Calculated properties

Experiment gives GdOF (phase not stated) a density of 7.67 g/cm³. DFT-HSE06 gives GdOF [Pnma] a calculated smallest direct gap of 7.01 eV and a ρ_calc of 8.18 g/cm^3.
DFT-HSE06 gives KScTe2 [R-3m] a calculated smallest direct gap of 2.24 eV and a ρ_calc of 4.33 g/cm^3.
DFT-HSE06 predicts that RaTe [Fm-3m] has a calculated smallest direct gap of 2.85 eV.
DFT-HSE06 predicts that InNbI6 [R-3] has a calculated smallest direct gap of 0.79 eV.